Simulation summary

r2SCAN+rVV10 predicts that the reaction NH2* + HCOOH → O2CH* + NH3 (surface group's replacement) on (10-10)-oriented GaN functionalized with a single NH2 at every surface Ga site and a single H at every surface N site (A_cell = 0.99 nm²) has a change in outward dipole moment per cell from the pre-reaction to the post-reaction surface (any gaseous product removed) of -0.22 e Å.

r2SCAN+rVV10 predicts that the etch step (*Ge)2(*SiH)Ge• + CCl4(g) → (*Ge)2(*SiH)GeCl + CCl3(g) (the dangling bond taking Cl from CCl4) on Si0.5Ge0.5(100)-(2×1), with one H on each dimer atom (1.22 nm² cell) (remark: one random arrangement of the alloy) has a difference in outward supercell dipole between the transition state and the starting surface (TS minus surface) of -0.12 e Å, a q_Hirshfeld(reacting Ge, TS) of 0.03 e, a q_Hirshfeld(reacting C, TS) of 0.09 e, a q_Hirshfeld(reacting Cl, TS) of -0.07 e and a change in outward dipole moment per cell after the reaction step and removal of any gaseous product, relative to the surface before the step of -0.21 e Å.

r2SCAN+rVV10 predicts that the etch step (*Cl)2(*O)2(*OH)Zn → the surface without it + ZnCl2(g) (ZnCl2 leaving; once the site has reacted with 2 HCl) on adsorbate-free wurtzite-type ZnO(10-10) (A_cell = 1.34 nm²) has a change in outward dipole moment per cell after the reaction step and removal of any gaseous product, relative to the surface before the step of 0.49 e Å.

r2SCAN+rVV10 predicts that the etch step (*Si)3Si(OH) + HF(g) + H2O(g) → (*Si)3SiF + H2O(g) + H2O(g) (HF replacing OH, with H2O as the proton's relay) on Si(111) surface with each topmost Si atom capped by a single OH (A_cell = 1.15 nm²) has a change in outward dipole moment per cell after the reaction step and removal of any gaseous product, relative to the surface before the step of -0.14 e Å.

r2SCAN+rVV10 gives the etch step *ZrF2 + *O + HF(g) + H2O(g) → *ZrF2-F + *O-H + H2O(g) (HF splitting its H-F bond over ZrF2 and O, with H2O as the proton's relay) on fluorinated monoclinic ZrO2(001), with 7.5 bridging F per nm² (A_cell = 1.07 nm²) a change in outward dipole moment per cell after the reaction step and removal of any gaseous product, relative to the surface before the step of -0.04 e Å.

r2SCAN+rVV10 predicts that a neutral P atom on C's site in H-covered diamond(111) (A_cell = 0.88 nm²) (remark: a carrier lies partly on the slab's underside) has a change in the cell's outward dipole (with P in the top atomic layer, from the slab with P in the eighth atomic layer) of -0.22 e Å and a change in the cell's outward dipole (with P in the top atomic layer, without that site's H, from the slab with P in the eighth atomic layer) of -0.20 e Å.

r2SCAN+rVV10 predicts that the reaction O-H* + O-SiH2(NEt2)* → (O)2SiH2* + HNEt2 (later ligand exchange; following O-H* + SiH2(NEt2)2 → O-SiH2(NEt2)* + HNEt2; the grafted Si is bonded to one O of the surface) on hydroxylated monoclinic HfO2(001), with 7.6 bridging OH per nm² (1.06 nm² cell) has a change in outward dipole moment per cell from the pre-reaction to the post-reaction surface (any gaseous product removed) of -0.28 e Å.

r2SCAN+rVV10 gives a neutral S atom on Si's site in −3.0% biaxially strained Si(001)-2×1 with H termination (A_cell = 2.22 nm²) (remark: a carrier lies partly on the slab's underside; includes a rearrangement of the surface) a change in the cell's outward dipole (with S in the top atomic layer, from the slab with S in the ninth atomic layer) of -0.04 e Å, a change in the cell's outward dipole (with S in the second atomic layer, from the slab with S in the ninth atomic layer) of -0.23 e Å and a change in the cell's outward dipole (with S in the third atomic layer (under a dimer row), from the slab with S in the ninth atomic layer) of -0.20 e Å.